Simulation summary

formula & system & theory & remark & result \\
\hline
CoAl-on-CoAl(110) thermal ALD (Al/Co-terminated surface) with CoCp₂, AlI$_{3}$ and H$_{2}$ dosed in that order & doses: 10 Pa for 2 s then 100 Pa for 10 s then 100 Pa for 10 s, with 5 s purges & a mean-field microkinetic model on RPBE//rev-vdW-DF2 (worse than guessing on published processes) & this model missed its lab check; the model has no sink for the precursor's carbon, so any that stays limits growth; no growth of CoAl; that may be false, as this functional puts deposition too far uphill & net Al growth per cycle at 300 °C 0.0055 atoms/nm²; net Co growth per cycle at 300 °C 0.0055 atoms/nm² \\
thermal ALD of CuAl2 on Al/Cu-terminated θ-CuAl2(101) from [Cu(iPr-amd)]2, then AlH(CH3)2 & doses: 10 Pa for 2 s then 100 Pa for 10 s, with 5 s purges, iPr-amd: N,N'-diisopropylacetamidinate & a mean-field microkinetic model on RPBE//rev-vdW-DF2 (worse than guessing on published processes) & this model missed its lab check; growth from the precursor alone may be false; the precursor already loosens a ligand as it lands; the model has no sink for the precursor's carbon, so any that stays limits growth; saturation is unsure, as dense layers rebuild the surface; the cycles deposit an excess of the co-reactant's metal, off the film's composition, with solid Al4C3 favoured; the amount may depend on the film's assumed reach; the co-reactant alone keeps depositing its own metal & net Al growth per cycle at 300 °C 4600 atoms/nm²; net Cu growth per cycle at 300 °C 10 atoms/nm² \\
thermal ALD of ZrAl3 on Al-terminated D023-ZrAl3(110) from ZrCl4, then AlH3(N(CH3)3) & doses: 10 Pa for 2 s then 100 Pa for 10 s, with 5 s purges & a mean-field microkinetic model on r2SCAN+rVV10//rev-vdW-DF2 (worse than guessing on published processes) & this model missed its lab check; some by-products' volatility is assumed; the cycles deposit an excess of the co-reactant's metal; the co-reactant alone keeps depositing its own metal & net Al growth per cycle at 100 °C 460 atoms/nm²; net Zr growth per cycle at 100 °C 0.00 atoms/nm² \\
thermal ALD of RuAl on Al/Ru-terminated RuAl(110) from Ru(EtCp)2, then AlH(CH3)2 & doses: 10 Pa for 2 s then 100 Pa for 10 s, with 5 s purges & a mean-field microkinetic model on rev-vdW-DF2 (worse than guessing on published processes) & this model missed its lab check; the model has no sink for the precursor's carbon, so any that stays limits growth; no growth of RuAl, with solid C favoured; that may be false, as this functional puts deposition too far uphill; not yet steady & net Al growth per cycle at 200 °C 0.0052 atoms/nm²; net Ru growth per cycle at 200 °C 0.00 atoms/nm²; net Al growth per cycle at 400 °C 0.036 atoms/nm²; net Ru growth per cycle at 400 °C 0.00 atoms/nm² \\